Formula, Symmetry, Theory, Result
KNaRhH₅, Cm, DD-r²SCANH with spin-orbit coupling, DD-r2SCANH minimum direct gap minus fundamental gap 0.09 eV
Cu₃Te₂, P4̄2₁m, r²SCAN, calculated band gap 0.00 eV
RbTlCr₂O₈, C2/m, r²SCAN+rVV10, total magnetic moment per atom 0.00 μB per atom
Mo₂N, Pnnm, PBEsol, total magnetic moment per atom 0.00 μB per atom
MgIr₂Ga, Fm3̄m, "a learned potential, at 300 K with vibrations, on a structure that the potential relaxed and DFT didn't", V(300 K) from an ML potential including phonons 14.06 Å³/atom
Cs₂PoSe₃, Cm, an optimally tuned hybrid (PBE-based), tuned SR EXX fraction 31.5 %; Wannier function spread (tuning orbital) 4.53 Å²
Cs₂Te₄O₉, R3m, HSE06, calculated band gap 1.97 eV
V₃Mo₃P₂, I222, r²SCAN, total magnetic moment per atom 0.00 μB per atom
AgHgNO₃, Cm, HSE06+D3, calculated direct band gap 1.88 eV; calculated density 6.62 g/cc; E_compound − E_competing phases 120 meV atom⁻¹
1T-Lu₂CCl₂, -, HSE06, calculated direct band gap 1.82 eV
SrCu₂O₃, Pmmm, r²SCAN, calculated density 5.55 g/cc; E_compound − E_competing phases 37 meV atom⁻¹; cohesive energy per atom 4.52 eV per atom; total DOS at the Fermi energy 0.09 per eV per atom
Ru₂ZnB, Amm2, r²SCAN, ωln 19.3 meV; λep⟨(ħω)²⟩ with the r²SCAN functional 179 meV²
Tm₄IrHg₂Cd, P4/mmm, "PBEsol, quasi-harmonic to first order", "orientationally averaged linear TEC α at T = 300 K (GGA-PBEsol) 14.0 ppm/°C; PBEsol mean coefficient of linear thermal expansion (CLTE) between 300 and 1000 K 14.2 ppm/°C; Grüneisen γ (PBEsol, 300 K) 2.05; αV BT (300 K, PBEsol) 3.83 MPa/K"
YCuSn, P6₃mc, PBEsol, "e-ph-limited resistivity at 300 K, minimised over current direction 16.97 μΩ-cm; resistivity anisotropy ρ_max/ρ_min 2.97; phonon contribution to the electrical resistivity at 77 K (Ziman formula) 3.63 μΩ-cm; temperature coefficient of the phonon-limited resistivity at 300 K 0.36 % per K; electron mean free time in the Drude model at 300 K 48.7 fs; plasma frequency (PBEsol) 2.15 eV"
SrBeSiO4, R3, r²SCAN, volume 12.6 Å³/atom
ZnSb₂O₄, I222, r²SCAN+rVV10, formation enthalpy -1.47 eV per atom
ScCuSn, P6₃mc, r²SCAN+rVV10, volume 18.8 Å³/atom
TaBr2F, C2/m, rev-vdW-DF2, formation enthalpy -1.47 eV per atom
Li₂MnBr₆, P3̄1m, r²SCAN+U, calculated density 4.13 g/cc; E_compound − E_competing phases 175 meV atom⁻¹; total DOS at the Fermi energy 0.74 per eV per atom
MgSbI₂, P3̄m1, rev-vdW-DF2, calculated density 4.74 g/cc
BiThTe, P4/nmm, "r²SCAN, from the optical spectrum", Drude plasma frequency 4.35 eV
LiRhS₂, R3̄m, r²SCAN, total magnetic moment per atom 0.00 μB per atom
LiScCu₂Sb₂, R3m, HSE06, calculated band gap 0.00 eV
K2Bi2Ta2WO12, Pc, r²SCAN, volume 13.5 Å³/atom